Calculated properties

Compound & Symmetry & Case & Method & Remark & Result \\
\hline
bare CoSi2(111), ending in a Si-Co-Si trilayer & - & C atom (bonded to 3 H and Si; one of 3 alike) of intact adsorbed SiMe3(OMe), coverage 0.91 per nm² & PBEsol ΔSCF on r²SCAN+rVV10 geometries & not checked against measurements; the hole is probably overscreened in this small cell & core-level C 1s binding-energy shift (relative to C bonded to 3 H and Si in gaseous SiMe3(OMe), after adding the adsorbate-free surface's work function) -0.24 eV \\
isolated neutral C–Cu diatomic system & - & lowest electronic state found, positive if the Cu end is positive & scalar-relativistic r²SCAN & - & dipole moment (0.9 Å apart) 0.13 D; dipole moment (1 Å apart) 0.55 D; dipole moment (1.1 Å apart) 1.03 D; dipole moment (1.2 Å apart) 1.52 D; dipole moment (1.3 Å apart) 1.96 D; dipole moment (1.4 Å apart) 2.33 D \\
nitrogen substituting for oxygen in amorphous gallium zinc oxide with Ga:Zn = 1:2 & - & at an O site originally bonded to Ga at 1.86 Å, Ga at 1.87 Å, Zn at 2.00 Å, Fermi level at the conduction band minimum, against ½N2 and ½O2 & r²SCAN & a learned potential made the glass; not checked against measurements, and a related check on crystals missed; a single hole may be bound too weakly; one site in one model & formation energy (charge 0) 4.37 eV \\
cubic Si & Fd-3m, no. 227 & (111) cleavage through a layer of substitutional Be on Si sites, 1.95 Be per nm² or 1 per 4 primitive cells of the plane, neutral cell, cut between atomic planes 2.36 Å apart & r²SCAN & not checked against measurements & change in the rigid work of separation per Be atom (from the pure crystal's) -1.00 eV; peak traction (in rigid separation) 20.6 GPa; relative change in the peak traction (from the pure crystal's) -7.5 % \\
gas-phase reaction Ni(CH2CHCH2)Cp → Ni + cyclo[CH(CH2CHCH2)CHCHCHCH] & - & - & rev-vdW-DF2//PBE0-D3(BJ) & the same calculation in ωB97M-V missed its lab check on main-group barriers; the saddle lies below the separated products; the products need a change of spin & activation enthalpy at 298 K (one step) 162.9 kJ/mol \\
the Al-terminated θ-CuAl2(110) / 3.3 N atoms per nm² / Al2-terminated θ-CuAl2(110) junction & - & listed from the bottom up, close-packed rows parallel & r²SCAN + Landauer transport & this method missed its lab check on sharp joins of pure metals; an idealized interface & specific resistance 0.863 fΩ m²; mean electron reflection probability 43.6 %; Landauer conductance per area 0.5050 ×10¹⁵ S/m² \\
dissociative ionization of gaseous SeH(CF3) into Se(CF3) + H⁺ + 2 e⁻ by electron impact & - & - & B2GP-PLYP-D3(BJ)//ωB97X-D3(BJ) & not checked against measurements & thermochemical threshold energy at 0 K 16.78 eV \\
the reaction NH2N* → NH2* + N* on W(110) & - & - & harmonic transition-state theory on rev-vdW-DF2 & this method missed its lab check on barriers & log10 of the forward rate constant in s⁻¹ (200 °C) 9.2; log10 of the forward rate constant in s⁻¹ (300 °C) 9.9; log10 of the forward rate constant in s⁻¹ (400 °C) 10.5; log10 of the backward rate constant in s⁻¹ (300 °C, per site at unit coverages) -8.1 \\
isolated neutral Hf–Ta diatomic system & - & lowest electronic state found, relative to the separate atoms & scalar-relativistic Hartree-Fock & not checked against measurements; lacks spin-orbit coupling, which matters here & interaction energy (1.1 Å apart) 160.0 eV; interaction energy (1.2 Å apart) 100.3 eV; interaction energy (1.3 Å apart) 63.45 eV; interaction energy (1.4 Å apart) 40.13 eV; interaction energy (1.5 Å apart) 25.39 eV; interaction energy (1.6 Å apart) 15.75 eV \\
N dangling bond bonded to two Si, close to the interface of Si3N4 on (001) Si & - & 4.2 Å into the amorphous Si3N4 from interface 2 & HSE06 & one site in one model; one charge is only metastable; this method missed its lab check & transition level above valence band of Si (+1/0) -1.31 eV \\
fifth transition state in the aqueous oxidation of the Ge-Sn bond of GeF3-SnH3 (a cluster model of GeSn) by H2O2 & - & 3 further explicit waters, etchant at 1 mol/L, multistep oxidation; at this point: Ge-O forms and O-O breaks & ωB97M-V/SMD//B3LYP-D4 & - & intrinsic atomic orbital charge on the central Ge 1.08 e; intrinsic atomic orbital charge on the leaving Sn 1.08 e; Ge-O Wiberg bond order (forming bond) 0.35 \\
amorphous 2:1:1 indium-gallium-zinc oxide & - & O atom (neighbours In at 2.05 Å (which has 4 O), In at 2.07 Å (5 O), In at 2.12 Å (5 O); 2.22 Å from the defect) at an O vacancy (charge +2; the missing O was bonded to 2 In and 2 Ga; nearest metals In at 2.2 Å, In at 2.5 Å, Ga at 2.5 Å, Ga at 2.6 Å and In at 3.0 Å) & HSE06 ΔSCF on r²SCAN geometries & not checked against measurements; a learned potential made the glass; includes a lasting rearrangement of the glass; without the cell's charged background, about 0.2 eV higher per unit of positive charge & core-level O 1s binding-energy shift (relative to its element's mean in the defect-free film) 0.11 eV \\